Crystal  Symmetry  System  Theory  Result
ZnAu4In3  P4/mmm  on the lattice of Mg3Au4Zn  DFT (r2SCAN)  mean distance to the nearest neighbour 2.787 Å; mean distance from the In site to its first shell of neighbours 2.981 Å
AlAgNi  Cmcm  on the lattice of NiCuAl  DFT (PBEsol)  mean distance to the nearest neighbour 2.389 Å; mean distance from the Ag site to its 14 nearest neighbours 2.688 Å
NbO (niobium monoxide)  Pm-3m  +1% uniaxial strain along [111], other dimensions held  DFT (r2SCAN)  mean distance to the nearest neighbour 2.116 Å; shortest distance from Nb to its first shell of neighbours 2.116 Å; longest distance from Nb to its first shell of neighbours 2.116 Å
Ge3Si11  I-4m2  on the lattice of Sn3Si11  DFT (r2SCAN)  mean distance to the nearest neighbour 2.453 Å; mean distance from the Ge site to its 4 nearest neighbours 2.480 Å
In2RbClBr2  I4/mmm  on the lattice of KIn2ClBr2  DFT (r2SCAN)  mean distance to the nearest neighbour 3.230 Å; mean distance from the Rb site to its 6 nearest neighbours 3.308 Å
Ti6C  Cmmm  on the lattice of Ti6O  DFT (r2SCAN)  mean distance to the nearest neighbour 2.175 Å; mean distance from the C site to its 6 nearest neighbours 2.092 Å
Zr2Cu3In2  R-3m  on the lattice of Zr2Ir3In2  DFT (r2SCAN)  mean distance to the nearest neighbour 2.752 Å; mean distance from the Cu site to its first shell of neighbours 2.928 Å
P2OSeS  P1  on the lattice of As2OSeS  hybrid DFT (HSE06)  mean distance to the nearest neighbour 1.963 Å; mean distance from the P site to its first shell of neighbours 1.996 Å
2H-tungsten diselenide  -  +1.2% shear strain between [11-20] and [1-100]  HSE06+D3  mean distance to the nearest neighbour 2.510 Å; shortest distance from Se to its first shell of neighbours 2.510 Å; longest distance from Se to its first shell of neighbours 2.519 Å
TiTaSi4  Amm2  on the lattice of ZrTiSi4  DFT (r2SCAN)  mean distance to the nearest neighbour 2.544 Å; mean distance from the Ta site to its 10 nearest neighbours 2.761 Å
M'-yttrium tantalate  P2/c  +2% biaxial strain in the (100) plane, other dimensions held  DFT (r2SCAN)  mean distance to the nearest neighbour 1.986 Å; shortest distance from Y to its first shell of neighbours 2.299 Å; longest distance from Y to its first shell of neighbours 2.636 Å
TaTiC  Pmmn  on the lattice of ZrTiC  DFT (r2SCAN)  mean distance to the nearest neighbour 2.165 Å; mean distance from the Ta site to its 2 nearest neighbours 2.206 Å
Sn2Si3Ge5  R3m  +1.5% shear strain between [0001] and [1-100]  DFT (r2SCAN)  mean distance to the nearest neighbour 2.442 Å; shortest distance from Ge to its first shell of neighbours 2.386 Å; longest distance from Ge to its first shell of neighbours 2.650 Å
AlPdZr  P63/mmc  on the lattice of ZrNiAl  DFT (r2SCAN)  mean distance to the nearest neighbour 2.632 Å; mean distance from the Pd site to its 11 nearest neighbours 2.793 Å
HgPdS2  P3m1  on the lattice of PtHgS2  DFT (PBEsol)  mean distance to the nearest neighbour 2.596 Å; mean distance from the Pd site to its 6 nearest neighbours 2.379 Å
Al4NP2Bi  P-4m2  on the lattice of Al4NP2Sb  DFT (r2SCAN)  mean distance to the nearest neighbour 2.263 Å; mean distance from the Bi site to its 4 nearest neighbours 2.614 Å